DFT results

Task: estimate the DFT (r2SCAN) result for Mn5O12Ta2 in R-3, rhombohedral.
Answer: magnetization M 0.00 μB/atom